Calculated properties

single Cu adatom on the W(110) surface by r2SCAN+rVV10 (remark: this method missed its lab check on barriers) -> lowest hopping diffusion barrier 0.324 eV